First-principles data

Mo1 Se2 Te2 W1 [P-3m1] by r2SCAN+rVV10 → W 5d orbital occupancy per atom 4.9, DOS-weighted average of E − E_VBM over occupied W 5d states -3.28 eV, Mo 4d orbital occupancy per atom 5.5, DOS-weighted average of E − E_VBM over occupied Mo 4d states -2.26 eV, Te 5s orbital occupancy per atom 1.8, DOS-weighted average of E − E_VBM over occupied Te 5s states -11.29 eV
Al12 Ir1 Mg16 [Cm] by r2SCAN → Ir 5d orbital occupancy per atom 8.5, centre of gravity of the occupied Ir 5d states with respect to the Fermi energy -2.77 eV, Al 3p orbital occupancy per atom 3.0, centre of gravity of the occupied Al 3p states with respect to the Fermi energy -3.28 eV
Br5 Hg1 Rb1 Sr1 [C2/c] by r2SCAN+rVV10 → Rb 4p orbital occupancy per atom 6.0, DOS-weighted average of E − E_VBM over occupied Rb 4p states -9.04 eV, Hg 5d orbital occupancy per atom 10, DOS-weighted average of E − E_VBM over occupied Hg 5d states -5.34 eV, Br 4p orbital occupancy per atom 5.7, DOS-weighted average of E − E_VBM over occupied Br 4p states -1.01 eV
Ba1 O10 Si3 Y2 [P21/m] by r2SCAN → O 2p orbital occupancy per atom 5.1, DOS-weighted average of E − E_VBM over occupied O 2p states -2.27 eV